Mo2Ta [P63/mmc], at the lattice parameters of TaCr2 by r²SCAN → calculated band gap Eg 0.00 eV
CaYZn2Ga2 [P-3m1] by SevenNet-l3i5 (machine-learned potential) → lowest Γ-point phonon frequency excluding acoustic modes (imaginary reported as negative) 59.04 1/cm